Q: What does r2SCAN meta-GGA give for Mg₂Sc₂Li (space group I4/mmm, No. 139) (+2% biaxial strain in the (100) plane)?
A: The c-axis length is 18.98 Å, the density is 2.123 g/cm^3, the average nearest-neighbor distance is 3.031 Å, the shortest bond length from Sc to its first coordination sphere is 2.992 Å, the longest Sc bond length in the first coordination shell is 3.529 Å and the (100) out-of-plane strain is -1.796 %.

Q: What does MS-PBEl give for WSbS₅ (space group C2/c, No. 15)?
A: The computed bandgap energy is 0.0 eV.

Q: What does PET-MAD-S 1.6 (machine-learned potential) give for HfZrPt12In2 (space group I4/mmm) (+1.5% biaxial strain in the (110) plane)?
A: The average volume per atom is 16 Å³ per atom.

Q: What does r2SCAN meta-GGA give for In₅AlAs₃Sb₃ (space group Amm2, No. 38) (remark: doubtful: this method may have relaxed the cell to another structure than the given one)?
A: The average volume per atom is 25 Å³ per atom.